Computed values

HfO2(001) (monoclinic, hydroxylated, bridging OH at 7.6 nm⁻²), F atom (bonded to Hf of the surface) of reacted HF (split into F (on Hf) and H (on O)), coverage 0.95 per nm² / PBEsol ΔSCF on r2SCAN+rVV10 geometries (remark: its lab check passed, but had no case like this; other products may be lower) / BE(F 1s) relative to E_vac of the surface prior to adsorption (single-line experimental calibration) 689.05 eV
SiO2 on the polar faces of GaN, added F atom (bonded to 1 Ga at 1.76 Å; 0.9 Å into the amorphous SiO2 from the interface at the Ga face (0001) of GaN) at a Ga dangling bond (backed by three N) with added F (charge 0; at the interface at the Ga face (0001) of GaN) in a stack / r2SCAN ΔSCF on HSE06 geometries (remark: atoms' shifts narrowly missed their lab check; one small model of the interface) / F 1s BE referenced to the GaN VBM (calibrated to a single experimental peak) 681.85 eV
W(110) (clean surface), F atom (bonded to B, and to W of the surface; one of 3 alike) of intact adsorbed BF3, coverage 0.88 per nm² / r2SCAN ΔSCF on r2SCAN+rVV10 geometries (remark: its lab check passed, but had no case like this) / F 1s core-level binding energy (CLBE, Fermi-level reference, aligned to one measured peak) 686.11 eV
Pd(111) (clean surface), F atom (bonded to 2 Pd of the surface) of reacted ClF3 (split into Cl (on Pd) and 3 × F (on Pd)), coverage 0.95 per nm² / PBEsol ΔSCF on r2SCAN+rVV10 geometries (remark: its lab check passed, but had no case like this; other products may be lower) / F 1s core-level binding energy (CLBE, Fermi-level reference, aligned to one measured peak) 682.04 eV
bare anatase TiO2(101), F atom (in F3Si; bonded to Si, and to Ti of the surface) of reacted SiF4 (split into F3Si (on O and Ti) and F (on Ti)), coverage 0.86 per nm² / HSE06 ΔSCF on r2SCAN+rVV10 geometries (remark: its lab check passed, but had no case like this; other products may be lower) / BE(F 1s) relative to E_vac of the surface prior to adsorption (single-line experimental calibration) 692.77 eV
β-Ga2O3 (010) surface without adsorbates, F atom (in C4F5; bonded to C; F-C 1.39 Å; one of 4 alike) of reacted hexafluorobutadiene (split into F (on Ga) and C4F5 (on Ga and O)), coverage 0.73 per nm² / HSE06 ΔSCF on r2SCAN+rVV10 geometries (remark: its lab check passed, but had no case like this; the surface is metastable, as it has a lower form; other products may be lower) / BE(F 1s) relative to E_vac of the surface prior to adsorption (single-line experimental calibration) 691.77 eV